* amorphous SiO₂ film surface with an areal OH density of 4.1/nm², tricarbonyl(trimethylenemethane)ruthenium adsorbed on a full inhibitor layer of acetic acid (bound by AcOH + OH* → C2H3O2* + H2O; 3.4 per nm²), supercell area 1.45 nm², p_gas = 10 Pa: transition-state theory on HSE06-D3(BJ)//r²SCAN+rVV10 (remark: not checked against measurements; one patch of a glass that a learned potential made; the slab has a lower form; with estimated vibrations) log10 of the equilibrium fractional coverage of the molecular (non-dissociated) precursor state at 250 °C, ignoring its reactions -8.3